Calculated properties

HfO<sub>2</sub> (amorphous, surface OH: 6.7 nm⁻²), band of the Hf-O stretch of OH bonded to two Hf (one mode per cell) at the reacting site after the step O-H* + HfCl4 → O-HfCl3* + HCl, cell area 1.2 nm² by rev-vdW-DF2 (remark: one small patch, and a learned potential made the glass; the product may have lower forms) -> bond length averaged over the stretching bonds 2.111 angstrom